Calculations on LaSn3P4 (Pm-3m, No. 221) with PET-OMAD-S (machine-learned potential) (remark: doubtful: the cell and its end members may not have kept one structure) yield an alloy formation enthalpy from the Fm-3m parent compounds SnP and LaP of 96.73 meV per atom.